{"formula": "Sc3CrS6 (scandium chromium sulfide)", "sg": "R-3", "xc": "r²SCAN", "average spin moment ms per Cr site including the moments it induces [μB]": 3}
{"formula": "CrGdO6Te", "sg": "P-31c", "xc": "r²SCAN+U", "average spin moment ms per Gd site including the moments it induces [μB]": 7, "average spin moment ms per Cr site including the moments it induces [μB]": 3}
{"formula": "SrZnCr(PO4)2", "sg": "P-1", "xc": "r²SCAN+U", "average spin moment ms per Cr site including the moments it induces [μB]": 4}
{"formula": "FeIn2AlO6", "sg": "R3", "xc": "r²SCAN+U", "average spin moment ms per Fe site including the moments it induces [μB]": 5}
{"formula": "CaY2MoO6 (calcium yttrium molybdenum oxide)", "sg": "P1", "xc": "r²SCAN+U", "remark": "Some of its fitted couplings may be false, so none of these values can be relied on", "average spin moment ms per Mo site including the moments it induces [μB]": 2}
{"formula": "BaSr2NbO5 (barium strontium niobium oxide)", "sg": "Immm", "xc": "r²SCAN", "average spin moment ms per Nb site including the moments it induces [μB]": 0.90}
{"formula": "lanthanum cobalt manganite", "sg": "C2/m", "xc": "r²SCAN+U", "average spin moment ms per Co site including the moments it induces [μB]": 3, "average spin moment ms per Mn site including the moments it induces [μB]": 3}
{"formula": "RbTlMnBr4 (rubidium thallium manganese bromide)", "sg": "P21/m", "xc": "r²SCAN+U+rVV10", "average spin moment ms per Mn site including the moments it induces [μB]": 5}